BaSr₃SbBr₅ (Imm2), -2.4% (010) biaxial strain, out-of-plane dimension fixed by DFT (r2SCAN) → static dielectric constant κ 8.0
K₂AuBr₂Cl₂ (Cmmm), -1.5% (001) biaxial strain, out-of-plane dimension fixed by DFT (r2SCAN) → calculated Eg 0.00 eV